NaSb4Te7 (P-3m1, #164)
functional: r²SCAN+rVV10
density: 6.05 g/cm³
energy above competing phases: 16 meV/atom
cohesive energy: 2.73 eV/atom
states at Fermi level: 0.26 per eV per atom

Ti4AlC3 (P63/mmc, #194)
functional: DFT-r2SCAN
density: 4.38 g/cm³
energy above competing phases: -2 meV/atom
cohesive energy: 6.56 eV/atom
states at Fermi level: 0.23 per eV per atom

MoRu7 (P-6m2, #187), O(i) center
functional: MS2
binding energy of one added O atom: -0.74 eV
volume that one added O atom takes up: 10.8 Å³
change of the cell's net moment with one O atom added: 0.00 μB

SrZrO3 (Cmcm, #63)
functional: DFT-HSE06
computed least direct gap: 5.10 eV
computed band gap with spin-orbit coupling: 5.09 eV

Ca2TiWO6 (P21/c, #14), (11-3) surface
functional: r²SCAN+U+rVV10
surface energy: 1.5 J/m2

CaGe3Se4 (Pm, #6)
functional: r²SCAN+rVV10
formation energy: -0.7 eV/atom

La3MgBi5 (P63/mcm, #193)
functional: DFT-r2SCAN
elongation of the equilibrium shape: 1.19
flatness of the equilibrium shape: 1
share of the equilibrium shape on its main form of face: 55 %
mean surface energy of the equilibrium shape: 0.51 J/m²
formation energy of a 5 nm particle: -0.747 eV per atom
sphericity of the equilibrium shape: 0.93

GaSbTe2 (R-3m, #166)
functional: r²SCAN+rVV10
bulk modulus: 41 GPa

Nb3Co (Pm-3n, #223)
functional: DFT-r2SCAN
density: 8.60 g/cm³
energy above competing phases: 58 meV/atom
cohesive energy: 6.02 eV/atom
states at Fermi level: 0.64 per eV per atom

Zr3TaC4 (Pm-3m)
functional: DFT-r2SCAN
bulk modulus: 257 GPa

Y2Ga3Ge (Pmm2, #25)
functional: r²SCAN+rVV10
elongation of the equilibrium shape: 1
flatness of the equilibrium shape: 1.037
mean surface energy of the equilibrium shape: 1.16 J/m²
formation energy of a 5 nm particle: -0.587 eV per atom
sphericity of the equilibrium shape: 0.92

MgCo6Ge6 (P6/mmm, #191), (10-10) surface, spin polarisation off
functional: DFT-r2SCAN
surface energy: 1.6 J/m2

ordered Mg0.5Cd0.5SnP2 (I-4, #82)
functional: r²SCAN+rVV10
volume: 25 Å³/atom

AgAlTeS (Cc, #9)
functional: DFT-r2SCAN
formation energy: -0.6 eV/atom

Lu3Os2Ga9 (Immm), (001) surface
functional: DFT-r2SCAN
work function: 3.8 eV

TaGa2 (Cmcm), (131) surface
functional: DFT-r2SCAN
work function: 4.4 eV